## OH-terminated amorphous Al2O3 (7.2 OH nm⁻²), surface O atom (bonded to H and Al, and to Si of the adsorbate; 0.2 Å below the adsorbate-free surface's top heavy atom) beside intact adsorbed SiF4, coverage 0.90 per nm²
r2SCAN ΔSCF on r2SCAN+rVV10 geometries results
remark: its lab check passed, but had no case like this; one small patch, and a learned potential made the glass; the surface is metastable, as it has a lower form; a bond of the surface opens
core-level O 1s binding energy (from the vacuum level of the adsorbate-free surface, calibrated to one measured line): 539.45 eV
core-level O 1s binding-energy shift (relative to the substrate's own line): 3.42 eV
initial-state part of the O 1s shift (relative to the substrate's own line): 2.31 eV
final-state (screening) part of the O 1s shift (relative to the substrate's own line): 1.11 eV

## low-cristobalite SiO2 (101) facet terminated by single silanols at 4.9/nm², surface O atom (bonded to H and Si, and to Ga of the adsorbate; donating an H bond to O; 0.1 Å below the adsorbate-free surface's top heavy atom) beside the adsorbed product of the step Ga-O-H* + Hf(NMe2)4 → Ga-O-Hf(NMe2)3* + HNMe2 (earlier: GaMe3 binds at O-H and loses Me as CH4, then H2O replaces the grafted group's Me with OH, releasing CH4 (twice)), coverage 0.61 per nm²
PBEsol ΔSCF on r2SCAN+rVV10 geometries results
remark: its lab check passed, but had no case like this; the product may have lower forms
core-level O 1s binding energy (from the vacuum level of the adsorbate-free surface, calibrated to one measured line): 539.47 eV
core-level O 1s binding-energy shift (relative to the substrate's own line): 1.53 eV

## bare NiSi(010), in the setting Pnma, whose b is the shortest axis, O atom (in C3H5O; bonded to C, and to Si of the surface; accepting an H bond from O) of reacted EtCOOH (split into C3H5O (on Ni and Si) and OH (on Si)), coverage 0.89 per nm²
PBEsol ΔSCF on r2SCAN+rVV10 geometries results
remark: its lab check passed, but had no case like this; the thin slab distorts; the surface is metastable, as it has a lower form; other products may be lower
core-level O 1s binding energy (from the Fermi level, calibrated to one measured line): 531.57 eV

## bare Co(0001), O atom (in CH3O2S; bonded to S, and to Co of the surface) of reacted MeSO3H (split into CH3O2S (on Co) and OH (on Co)), coverage 1.19 per nm²
r2SCAN ΔSCF on r2SCAN+rVV10 geometries results
remark: its lab check passed, but had no case like this; other products may be lower
core-level O 1s binding energy (from the Fermi level, calibrated to one measured line): 530.87 eV